Calculated properties

With SevenNet-l3i5 (machine-learned potential), we obtain for In₂CdO₄ (space group No. 111) a frequency of the lowest Γ-point optical mode (negative values denote imaginary frequencies) of 76.70 cm⁻¹. Calculations on Sr2SiF8 (space group C2/m) (+3% uniaxial strain along [001]) with DFT (r2SCAN) yield a frequency of the lowest Γ-point optical mode (negative values denote imaginary frequencies) of 75.49 cm⁻¹. Calculations on In₂ScRbI₆ (space group No. 146) with PET-MAD-S 1.6 (machine-learned potential) yield a frequency of the lowest Γ-point optical mode (negative values denote imaginary frequencies) of 24.95 cm⁻¹. With DFT-PBEsol, we obtain for Cd₂Mg₂S₃Se (space group No. 156) a frequency of the lowest Γ-point optical mode (negative values denote imaginary frequencies) of 31.60 cm⁻¹, an ε∞ (isotropic average) of 5.331, a direction-averaged lattice contribution to the thermal conductivity at 300 K of 8.089 W m⁻¹ K⁻¹, a κL perpendicular to c at 300 K of 9.635 W m⁻¹ K⁻¹, a κL,c(300 K) of 4.997 W m⁻¹ K⁻¹ and a direction-averaged lattice contribution to the thermal conductivity at 300 K with every element isotopically pure of 8.365 W m⁻¹ K⁻¹. With PET-OMat-S (machine-learned potential), we obtain for Zn₄SSeTe₂ (space group No. 8) (+3% strain along the [010] axis, no transverse cell relaxation) a frequency of the lowest Γ-point optical mode (negative values denote imaginary frequencies) of 44.69 cm⁻¹. With DFT-PBEsol, we obtain for ZnPtMg₂ (space group No. 123) a frequency of the lowest Γ-point optical mode (negative values denote imaginary frequencies) of 65.82 cm⁻¹. Calculations on AlGaZn₃O₆ (space group No. 160) with MACE-MPA-0 (machine-learned potential) yield a frequency of the lowest Γ-point optical mode (negative values denote imaginary frequencies) of 63.66 cm⁻¹. Calculations on H₄GeNCl₃ (space group No. 146) with r2SCAN+D3(BJ) yield a frequency of the lowest Γ-point optical mode (negative values denote imaginary frequencies) of 46.45 cm⁻¹. With PET-MAD-S 1.6 (machine-learned potential), we obtain for Zn₆Pd₃Ta₂Zr (space group No. 44) a frequency of the lowest Γ-point optical mode (negative values denote imaginary frequencies) of 28.42 cm⁻¹. Calculations on hexagonal Mn₃Ge (+2.4% biaxial (112̄0) strain at constant perpendicular cell length) with PET-OMat-S (machine-learned potential) yield a frequency of the lowest Γ-point optical mode (negative values denote imaginary frequencies) of 49.31 cm⁻¹. With hybrid DFT (HSE06), we obtain for NiNbTi₂ (space group No. 123) a frequency of the lowest Γ-point optical mode (negative values denote imaginary frequencies) of 136.3 cm⁻¹. With optB86b-vdW, we obtain for GaInTi₂ (space group No. 123) a frequency of the lowest Γ-point optical mode (negative values denote imaginary frequencies) of 101.2 cm⁻¹. Calculations on InCu₂Sc (space group No. 225) (at the lattice parameters of GdCu₂In) with DFT-PBEsol yield a frequency of the lowest Γ-point optical mode (negative values denote imaginary frequencies) of 81.14 cm⁻¹. With SevenNet-l3i5 (machine-learned potential), we obtain for Ag₄LiCl₅ (space group No. 87) a frequency of the lowest Γ-point optical mode (negative values denote imaginary frequencies) of 29.52 cm⁻¹. With hybrid DFT (HSE06), we obtain for Al₃Ni₂Rh (space group No. 164) a frequency of the lowest Γ-point optical mode (negative values denote imaginary frequencies) of 132.5 cm⁻¹. With hybrid DFT (HSE06), we obtain for SnCuF₆ (space group No. 2) (-3% axial strain in the [010] direction) a frequency of the lowest Γ-point optical mode (negative values denote imaginary frequencies) of 89.20 cm⁻¹. With DFT-PBEsol, we obtain for RbCs₃S₂ (space group No. 115) a frequency of the lowest Γ-point optical mode (negative values denote imaginary frequencies) of 37.96 cm⁻¹, an ε∞ (isotropic average) of 3.560, a long-wavelength index of refraction (isotropic average) of 1.887 and a ne − no of -0.001. With PET-MAD-S 1.6 (machine-learned potential), we obtain for Cu3AlS4 (space group I-42m) a frequency of the lowest Γ-point optical mode (negative values denote imaginary frequencies) of 94.49 cm⁻¹. With DFT-PBEsol, we obtain for SnGa₂MgN₄ (space group No. 121) a frequency of the lowest Γ-point optical mode (negative values denote imaginary frequencies) of 169.6 cm⁻¹. Calculations on GaAgLaCa (space group No. 216) with PET-OMat-S (machine-learned potential) yield a frequency of the lowest Γ-point optical mode (negative values denote imaginary frequencies) of 74.38 cm⁻¹. With DFT (r2SCAN), we obtain for InCuNiHf (space group No. 216) a frequency of the lowest Γ-point optical mode (negative values denote imaginary frequencies) of 128.9 cm⁻¹. With PET-OMAD-S (machine-learned potential), we obtain for Zn₂CuBa (space group No. 166) a frequency of the lowest Γ-point optical mode (negative values denote imaginary frequencies) of 56.28 cm⁻¹. Calculations on RhTi₂ (space group No. 139) (-3.6% biaxial (001) strain at constant perpendicular cell length) with DFT (r2SCAN) yield a frequency of the lowest Γ-point optical mode (negative values denote imaginary frequencies) of 200.6 cm⁻¹. With CHGNet 0.3.0 (machine-learned potential), we obtain for FeB-type TiSi (space group Pnma) (+3.38% shear strain between [100] and [010]) a frequency of the lowest Γ-point optical mode (negative values denote imaginary frequencies) of 117.8 cm⁻¹.